{"compound": "Magnéli phase O₁₁Ti₆", "method": "DFT (r2SCAN)", "E_form [eV per atom]": -3.29, "experiment": "formation enthalpy = -5248.1 kJ/mol, or -3.1996 eV/atom (298 K)"}
{"compound": "cubic cesium sodium iron chloride (110)", "system": "10.9 Å thin film", "method": "DFT (r2SCAN)", "surface energy [J m⁻²]": 0.25}
{"compound": "Al", "system": "(10-11) film, about 11 Å thick", "method": "DFT (PBEsol)", "density of states N(E) averaged over approximately E_F ± 0.2 eV [states/eV per atom]": 0.482}
{"compound": "Pd2Si", "space_group": "P-62m", "method": "optB88-vdW", "density of states N(E) averaged over approximately E_F ± 0.4 eV [states/eV per atom]": 0.229}
{"compound": "monoclinic Ca₂LiO₆Re", "space_group": "C2/m, no. 12", "system": "neutral Re_Li center, periodic cell with 40 atoms", "method": "hybrid DFT (HSE06)", "calculated largest spacing between adjacent energy levels near the Fermi level [eV]": 2.071, "calculated gap between the highest occupied and lowest unoccupied levels [eV]": 0.218}
{"compound": "La2ScRh4Ge3", "space_group": "C222", "system": "Zn substituting for Ge (5-fold site), 1 in 9", "method": "r²SCAN+SOC", "remark": "doubtful: it includes the strain energy of another functional's geometry", "substitution energy E_sub [eV]": 1.27}
{"compound": "monoclinic Ga₂O₇V₂ (110)", "space_group": "C2/m, no. 12", "system": "4.9 Å thin film", "method": "r²SCAN+rVV10", "net spin moment [Bohr magnetons per atom]": 0.18}
{"compound": "InAl3P4", "space_group": "R3m", "system": "Ti substituting for In, 1 in 4", "method": "TM", "net spin magnetic moment per cell [Bohr magnetons]": 1, "maximum spin magnetic moment on a single atom [Bohr magnetons]": 0.721}
{"compound": "orthorhombic Co₃Cr₂Ni₃", "space_group": "Pmmm, no. 47", "system": "Fe_Ni center (next to 6 Co, 4 Cr and 2 Ni), 1/12 substitution", "method": "DFT (r2SCAN)", "maximum spin magnetic moment on a single atom [Bohr magnetons]": 2.808}
{"compound": "rhombohedral lanthanum aluminate", "system": "Nb_La center, 1/8 substitution", "method": "DFT (PBEsol)", "substitution energy E_sub [eV]": 6.59}
{"compound": "α-lead(II) oxide", "system": "Y_Pb center, 1/16 substitution", "method": "SCAN", "net spin magnetic moment per cell [Bohr magnetons]": 0.912, "maximum spin magnetic moment on a single atom [Bohr magnetons]": 0.155}
{"compound": "tetragonal Sb₂SrZn", "space_group": "P4/nmm, no. 129", "system": "neutral v_Sb center (8-fold site), periodic cell with 32 atoms", "method": "hybrid DFT (HSE06)", "density of states N(E) averaged over approximately E_F ± 0.4 eV [states/eV per atom]": 0.167}
{"compound": "tetragonal Cs₂AgBiCl₆ (cesium silver bismuth chloride)", "space_group": "I4/m, no. 87", "system": "(100)-oriented surface, 7.5 Å thin film", "method": "hybrid DFT (HSE06)", "calculated band gap [eV]": 3.66, "experiment": "bulk Cs2AgBiCl6 (double perovskite, Fm-3m): band gap = 2.77 eV"}
{"compound": "cubic CoRhTiZn", "space_group": "F4̄3m, no. 216", "system": "neutral v_Ti center, pure-element reservoirs, 32-atom supercell", "method": "DFT (PBEsol)", "ΔE_f [eV]": 4.15}
{"compound": "monoclinic B₈Co₂MnNi₄Pt", "space_group": "Cm, no. 8", "method": "DFT (r2SCAN)", "density of states N(E) averaged over approximately E_F ± 0.4 eV [states/eV per atom]": 0.394}
{"compound": "monoclinic Al₂Sc₃Zn₄", "space_group": "C2/m, no. 12", "method": "OFR2", "remark": "doubtful: it includes the strain energy of another functional's geometry", "E_form [eV per atom]": -0.44}